C_O with added H near the a-HfO₂/a-In₂O₃ interface, 2.3 Å from interface 1 on the amorphous In₂O₃ side by TASK (remark: one site in one model; one charge is only metastable; the glass itself may hold the carrier; the passivant doesn't stay bonded at the defect; a nearby site is lower; a lower state of another sort isn't counted; includes a wider rearrangement of the stack; an unsure charge correction; its depth differs with its charge; the same calculation in HSE06 missed its lab check) => (+7/+5) charge transition level above the a-In₂O₃ VBM 2.16 eV